{"compound": "an isolated pair of neutral Ar and Ga atoms", "system": "lowest electronic state found, head-on collision, by centre-of-mass energy", "method": "scalar-relativistic PBE0", "remark": "not checked against measurements", "distance of closest approach at 1000 eV [Å]": 0.513, "distance of closest approach at 3000 eV [Å]": 0.3407}
{"compound": "an isolated pair of neutral Al and Xe atoms", "system": "lowest electronic state found, head-on collision, by centre-of-mass energy", "method": "scalar-relativistic CCSD(T)", "remark": "not checked against measurements", "distance of closest approach at 1 eV [Å]": 2.509, "distance of closest approach at 3 eV [Å]": 2.155, "distance of closest approach at 10 eV [Å]": 1.782, "distance of closest approach at 30 eV [Å]": 1.452, "distance of closest approach at 100 eV [Å]": 1.084, "distance of closest approach at 300 eV [Å]": 0.804}
{"compound": "two-atom system of uncharged Cr and Tl in free space", "system": "head-on impact, CM-frame energies, lowest electronic state obtained", "method": "scalar-relativistic MP2", "remark": "not checked against measurements; lacks spin-orbit coupling, which matters here; less sure, as one determinant describes the pair poorly", "distance of closest approach at 30 eV [Å]": 1.452}
{"compound": "two-atom system of uncharged Co and Ag in free space", "system": "head-on impact, CM-frame energies, lowest electronic state obtained", "method": "scalar-relativistic MP2", "remark": "not checked against measurements", "distance of closest approach at 1 eV [Å]": 1.857, "distance of closest approach at 3 eV [Å]": 1.753, "distance of closest approach at 10 eV [Å]": 1.563, "distance of closest approach at 300 eV [Å]": 0.824, "distance of closest approach at 1000 eV [Å]": 0.607, "distance of closest approach at 3000 eV [Å]": 0.4344}